{"compound": "Na2LiN3O6", "space_group": "Imm2", "method": "SevenNet-l3i5 (machine-learned potential)", "cell volume per atom [Å^3/atom]": 13}
{"compound": "monoclinic ordered WTe₀.₇₅S₀.₂₅Se", "space_group": "Pm, no. 6", "method": "r²SCAN+rVV10", "cell volume per atom [Å^3/atom]": 22}
{"compound": "monoclinic ordered WAsI₀.₂₅Br₀.₇₅", "space_group": "Pm, no. 6", "method": "r²SCAN+D3(BJ)", "cell volume per atom [Å^3/atom]": 22}
{"compound": "In4AsP3", "space_group": "P-43m", "method": "GFN1-xTB (tight binding)", "cell volume per atom [Å^3/atom]": 27}
{"compound": "trigonal ordered TlAlPSb₀.₂₅As₀.₇₅", "space_group": "P3m1, no. 156", "method": "PBE", "cell volume per atom [Å^3/atom]": 27}
{"compound": "orthorhombic HfNbO₄", "space_group": "Pmmn, no. 59", "method": "r²SCAN", "cell volume per atom [Å^3/atom]": 11}
{"compound": "MgZnHg6SeSTe6", "space_group": "R3m", "method": "MACE-MPA-0 (machine-learned potential)", "cell volume per atom [Å^3/atom]": 34}
{"compound": "rhombohedral ordered Mg₀.₅Cd₀.₅S", "space_group": "R3m, no. 160", "method": "PET-OMat-S (machine-learned potential)", "cell volume per atom [Å^3/atom]": 25}
{"compound": "orthorhombic ordered Al₀.₅Ga₀.₅As₀.₇₅Sb₀.₂₅", "space_group": "Pmm2, no. 25", "method": "r²SCAN", "cell volume per atom [Å^3/atom]": 24}
{"compound": "triclinic ordered TiSn₀.₅Ge₀.₅O₄", "space_group": "P1̄, no. 2", "method": "PBEsol", "cell volume per atom [Å^3/atom]": 11}
{"compound": "monoclinic Y₃In₂Al₃N₈", "space_group": "Cm, no. 8", "method": "PET-OMAD-S (machine-learned potential)", "cell volume per atom [Å^3/atom]": 12}
{"compound": "PtNiSi2", "space_group": "Pmn21", "method": "PET-OMat-S (machine-learned potential)", "cell volume per atom [Å^3/atom]": 14}
{"compound": "tetragonal ordered GaP₀.₈Sb₀.₂", "space_group": "I4̄m2, no. 119", "method": "SevenNet-0 (machine-learned potential)", "cell volume per atom [Å^3/atom]": 22}
{"compound": "cubic ordered Zn₀.₇₅Cd₀.₂₅Se", "space_group": "P4̄3m, no. 215", "method": "r²SCAN", "cell volume per atom [Å^3/atom]": 24}
{"compound": "orthorhombic Fe₂CoCu", "space_group": "Pmmm, no. 47", "method": "PET-OMat-S (machine-learned potential)", "cell volume per atom [Å^3/atom]": 11}
{"compound": "Ta2NbGe6", "space_group": "C222", "method": "PBE", "cell volume per atom [Å^3/atom]": 16}